formula & space group & system & theory & density of electronic states g(E) within roughly 0.4 eV on either side of the Fermi level [states/eV per atom] \\
\hline
Hf5 Sn3 & P6$_3$/mcm, hexagonal & neutral interstitial Sn, calculated in a cell of 32 atoms & BEEF-vdW & 0.554 \\